First-principles data

According to r²SCAN with HSE06's shift, melt-quenched amorphous In₂O₃-ZnO-SnO₂ (molar ratio 56.2:25:18.8) (remark: a learned potential made the glass) has a refractive index at a wavelength of 633 nm of 2.146.

According to r²SCAN+rVV10, amorphous Zn40In34Sn26 oxide (remark: a learned potential made the glass; this method failed its lab check; its conductivities tend to be low) has an Allen-Feldman thermal conductivity at 300 K of 0.786 W/m-K and a thermal diffusivity at 300 K of 0.304 mm²/s.